Computed values

HSE run on BiIMnTe2 (space group R3m) finished: calculated band gap Eg = 1.7 eV
GGA-PBEsol run on Cu2LiS4V (space group P-42m) finished: ΔEf = -0.8 eV atom⁻¹
Slack's formula on r²SCAN's elastic constants run on ordered K2Mg0.5Zn0.5O2 (space group I222) finished: Slack-model lattice thermal conductivity κL at 300 K = 0.9 W m-1 K-1
PBEsol, from the optical spectrum run on WBeB (space group I41md), wavelength: 633, thickness: 10 finished: plasma frequency ωp of the free electrons = 6.32 eV